Simulation summary

formula	space group	system	functional	remark	result
reaction WCl6* → WCl5* + Cl* on Si-terminated tetragonal WSi2(112) precovered with 4.8 CH3 per nm²	-	supercell area of 1.24 nm²	harmonic transition-state theory on rev-vdW-DF2	this method missed its lab check on clean surfaces' barriers; the barrier may be too high, as the path starts above the reactants' lowest state; the layer rearranges into a higher form than its reference, and a lower one may exist; any barrier to entering the layer is left out	log10 γ (reaction probability per gas-phase collision with the surface, no blocking by the layer, 300 °C) -1.7
wurtzite AlN co-doped with Ca (16.7% of cation sites) and Hf (16.7% of cation sites)	-	(0001) layer under equibiaxial strain of +1%, one Al32Ca8Hf8N48 special quasi-random cell, domain-wall-free polarity inversion through the h-BN-like layered structure	DFT-PBEsol	not checked against measurements	energy barrier for polarization reversal 214.9 meV per formula unit; energy of the polarization-reversed state with respect to the starting state, for a fixed dopant arrangement -15.1 meV per formula unit; spontaneous polarisation along c, taken as half the switched charge 105.2 μC/cm²
cubic Al3Sc	#221	B atoms randomly occupying interstitial sites, c = 12.0/100 per lattice site	LDA on PBEsol geometries	-	g(EF), electronic density of states per atom at the Fermi level 0.37 states/(eV atom)
amorphous CaMgSi2O6 network	-	reaction Si-O + NH3 → Si-NH2 + H-O of one molecule with one Si-O bond, at one 1.6 Å bond picked as typical, with the attacked Si bonded to 4 O, and the leaving O to 1 Si, 1 Mg and 1 Ca at angles of 118° and 144° to the bond	r²SCAN on r²SCAN+rVV10 geometries	barely checked against measurements; a learned potential made the glass; other bonds change too; probably about 0.2 eV too low, to judge by coupled cluster on molecules; the search is unsure in glasses with a metal; includes the molecule's move from another atom, where it may react more easily; leaves out any barrier to the bond's final parting	Ea (from the molecule's lowest state next to the bond) 1.48 eV
hydrogen-covered AlN(000-1)	-	reaction GaCH3(g) + H* → GaH(CH3)* (insertion in a surface bond) at a surface N atom, H-covered to 0.75 monolayer, 1.00 nm² periodic surface cell	HSE06-D3(BJ)//r²SCAN+rVV10	not checked against measurements	adsorption energy before reaction (negative if bound) -1.37 eV; overall reaction energy, from the separated reactants to the product -1.64 eV
cubic GaAl3P4	#215	substitutional niobium on the aluminum site (Nb_Al), ordered alloy	r²SCAN with HSE06 band edges	-	upper limit of the stable charge-state range 2 e; lower limit of the stable charge states 0.00 e
adsorbed CH3CH(CH3)NCHCH3 on the Al/Cu-terminated (001) facet of the η2 phase of CuAl (lattice parameters a > c > b)	-	-	RPBE//rev-vdW-DF2	the same calculation in rev-vdW-DF2 missed its lab check	E_ads (negative if bound) -0.47 eV; formation energy E_f with respect to gaseous CH4, NH3 and H2 4.77 eV
Ru(acac)2(CO)2* → Ru(acac)2(CO)* + CO* step on ruthenium (10-15) bearing 5.9 adsorbed Si atoms per nm²	-	1.69 nm² cell, acac: acetylacetonate	rev-vdW-DF2	-	Ru-C separation at the saddle point for the dissociating bond 2.38 Å; rigid-slab imaginary frequency at the first-order saddle point, given as a positive number 32 1/cm; transition-state net Bader charge of the adsorbate -0.78 e; ZPE correction to Ea,fwd -0.01 eV
amorphous SiO2 with 1.4 free OH per nm²	-	etch step (*O)2SiF2 + HF(g) + H2O(g) → (*O)SiF3 + *OH + H2O(g) (HF breaking the Si-O back bond, with H2O as the proton's relay; once the site has reacted with 1 HF), at the Si that starts bonded to F at 1.58, F at 1.58, O at 1.59 and O at 1.61 Å, whose 1.61 Å bond breaks, 1.45 nm² cell	transition-state theory on RPBE//r²SCAN+rVV10	r2SCAN+rVV10 missed its lab check on barriers; one patch of a glass that a learned potential made; one site of one small amorphous model; the surface is metastable, as it has a lower form	log10(k/s⁻¹) for barrier crossing from the adsorbed state at 25 °C -15.7; log10(k/s⁻¹) for barrier crossing from the adsorbed state at 250 °C -4.3; log10(k/s⁻¹) for barrier crossing from the adsorbed state at 600 °C 1.8
dissociation of adsorbed SiHF2 into adsorbed SiF2 and H on Rh(100)	-	-	harmonic transition-state theory on RPBE//rev-vdW-DF2	no saddle was found on the path	log10 of the forward rate coefficient in s⁻¹ at 200 °C 13.0; log10 of the forward rate coefficient in s⁻¹ at 300 °C 13.0; log10 of the forward rate coefficient in s⁻¹ at 400 °C 13.1; 300 °C reverse rate constant per site at unit coverages, log10(k/s⁻¹) 4.3
gaseous OsOF3	-	name: trifluorooxoosmium	binary-encounter-Bethe (BEB) theory on G0W0 levels//ωB97X-D3(BJ)	not checked against measurements	total electron impact ionisation cross-section at 100 eV 9.56 Å²; total electron impact ionisation cross-section at 200 eV 8.64 Å²; total electron impact ionisation cross-section at 500 eV 5.65 Å²; total electron impact ionisation cross-section at 1000 eV 3.58 Å²
decomposition of SiH2Cl2* to SiH2Cl* + Cl* over silicon-terminated Mo3Si(110) with preadsorbed molybdenum (17.7 atoms/nm²)	-	supercell area of 1.35 nm²	harmonic transition-state theory on optB88-vdW//rev-vdW-DF2	the same calculation in rev-vdW-DF2 missed its lab check on clean surfaces' barriers; may be too fast, as any rise to the separated fragments isn't counted; a reactant or product has no intact minimum; further bonds break past the saddle	log10 of the reactive sticking probability at 300 °C 0.0
hydroxylated (0001) surface of α-Al2O3 at a bridging OH coverage of 15.3 nm⁻²	-	band of the bend of OH bonded to Mo (mixed with the Mo-O stretch of O bonded to Al and Mo; one mode per cell) at the reacting site after the step O-MoF5* + H2O → O-MoF4(OH)* + HF (earlier: MoF6 binds at O-H and loses F as HF), 1.4 nm² surface cell	DFT-PBEsol	not checked against measurements; the product may have lower forms	IR intensity per cell with the field normal to the surface 0.5 km/mol
Ge(001)-(2×1):Cl surface, apart from the reacting sites	-	reaction Ge2H6(g) → Ge2H5* + H* (dissociative adsorption) at the two atoms of one dimer (bare Ge and bare Ge), 2.56 nm² supercell	r²SCAN+rVV10	-	R(Ge-Ge) in the transition-state geometry, new bond 3.10 Å; TS distance between the H and Ge atoms that become bonded 1.62 Å; R(Ge-H) in the transition-state geometry, bond broken 1.97 Å; lower bound on ν_imag at the transition state 203 1/cm
wurtzite ZnO	#186	silver–silicon complex (Ag_Zn–Si_Zn), charge state +2, C1 symmetry	HSE06 at r²SCAN's lattice	-	mean Si–O distance (defect Si to 4 O neighbours) 1.655 Å
O substituting for N at the Σ5 (210)[001] symmetric tilt grain boundary in rock-salt TiN	-	substituting on the most compressed N site, one solute atom per 0.80 nm²	DFT-r2SCAN	not checked against measurements	solute segregation energy, referenced to a substitutional site in bulk TiN (negative values favour segregation) 0.19 eV